Simulation summary

| crystal | system | method | remark | zinc 2p core-level binding energy minus its mean value in the film without defects [eV] |
|---|---|---|---|---|
| a-InGaZnO4 obtained at a quenching rate of 270 K ps⁻¹ | Zn atom (neighbours O at 2.06, 2.08, 2.26 and 2.31 Å; H at 1.67 Å; nearest metal Zn at 3.14 Å; 1.67 Å from the defect) at an O vacancy holding two H (charge 0; as two H on metals; the missing O was bonded to 2 In and 2 Zn; nearest metals Zn at 1.8 Å, Zn at 2.0 Å, In at 2.2 Å, Ga at 3.4 Å and Ga at 3.5 Å) | LAK ΔSCF on r2SCAN geometries | not checked against measurements; a learned potential made the glass; includes a lasting rearrangement of the glass | 0.31 |